Task: estimate the r2SCAN result for orthorhombic ZrGe3 (Pmma).
Answer: formation energy -0.44 eV per atom

Task: estimate the r2SCAN result for rhombohedral Bi2CaTeSe3 (R-3m).
Answer: formation energy -0.93 eV per atom

Task: estimate the r2SCAN+U result for orthorhombic Mo2O5 (molybdenum pentoxide) (Pmmn).
Answer: formation energy -1.92 eV per atom

Task: estimate the r2SCAN result for CaBi (P63/mmc) (no spin).
Answer: formation energy -0.94 eV per atom

Q: What does r2SCAN+rVV10 give for CdI2-type silicon disulfide (treated as non-magnetic)?
A: The formation energy is -0.66 eV per atom.
Experiment gives SiS2 (Ibam) a formation enthalpy of -250.6 kJ/mol, or -0.8658 eV/atom (298 K).

Q: What does r2SCAN give for tetragonal AlPdMn (P4/mmm)?
A: The formation energy is -0.55 eV per atom.

Q: What does r2SCAN+U give for orthorhombic HfNi2O5 (Pbam)?
A: The formation energy is -2.01 eV per atom.

Q: What does r2SCAN+rVV10 give for orthorhombic WBaC2 (Pbca)?
A: The formation energy is 0.06 eV per atom.

Q: What does r2SCAN give for orthorhombic In2W3Ti5 (Pmmm)?
A: The formation energy is -0.17 eV per atom.

Q: What does HSE06 give for triclinic PbNaCs4NS3 (P-1)?
A: The formation energy is -0.86 eV per atom.

Q: What does r2SCAN+rVV10 give for orthorhombic tin monosulfide (Pnma) (treated as non-magnetic)?
A: The formation energy is -0.52 eV per atom.
In experiments on SnS (Pnma), the formation enthalpy is -101.8 kJ/mol (298 K).

Q: What does r2SCAN+rVV10 give for orthorhombic MoFrO3F (Cmm2)?
A: The formation energy is -2.47 eV per atom.

Task: estimate the r2SCAN+rVV10 result for Co5SiP2 (P3).
Answer: formation energy -0.41 eV per atom

Q: What does r2SCAN+U give for monoclinic AgMo2O13P3 (P2_1/c)?
A: The formation energy is -2.14 eV per atom.

Task: estimate the r2SCAN+U result for monoclinic MnGeBO5 (P2_1/m).
Answer: formation energy -2.12 eV per atom

Task: estimate the r2SCAN+rVV10 result for InHfSbS5 (Pnma).
Answer: formation energy -0.97 eV per atom

Task: estimate the r2SCAN+rVV10 result for ZrP2S6 (C2/m).
Answer: formation energy -0.70 eV per atom

Task: estimate the r2SCAN result for triclinic VPd2LaO6 (P-1).
Answer: formation energy -2.16 eV per atom

Q: What does r2SCAN+rVV10 give for BaTa2Se2S2 (Pmm2)?
A: The formation energy is -1.47 eV per atom.

Q: What does r2SCAN give for Sr3RhO5 (Pnnm)?
A: The formation energy is -2.38 eV per atom.

Q: What does r2SCAN+rVV10 give for monoclinic Sn2ZnSb2 (C2/m)?
A: The formation energy is 0.00 eV per atom.

Q: What does r2SCAN give for triclinic Ge3WN4 (P-1)?
A: The formation energy is -0.24 eV per atom.

Task: estimate the r2SCAN result for trigonal WO (tungsten monoxide) (P-3m1).
Answer: formation energy -1.40 eV per atom

Task: estimate the r2SCAN+U result for CuZnO2 (C2/m).
Answer: formation energy -1.18 eV per atom